Calculated properties

Q: What does B3LYP-D4/C-PCM with no outer waters give for [SnCl5(H2O)]⁻(aq) (octahedral, S = 0)?
A: The O–H bond length of the H with the most positive partial charge is 0.974 Å, the zero point energy EZP is 78.2 kJ mol⁻¹ and the coordination number of Sn is 6.